When N on O's site next to Si on Hf's site in monoclinic HfO2 [P21/c] (charge +2, spin 1/2, on the O site with 3 Hf at a mean 2.08 Å, about C1 symmetry, nucleus: Hf with 6 O at 2.04 to 2.24 Å and 1 N at 2.22 Å, 2.22 Å from the atom with the most spin) is calculated with PBEsol on HSE06 geometries (remark: the isotropic part lacks core polarization), the A_iso(¹⁷⁷Hf) is -8.94 MHz and the ¹⁷⁷Hf dipolar HFC A_dip (A∥ = A_iso + 2A_dip) is -0.55 MHz.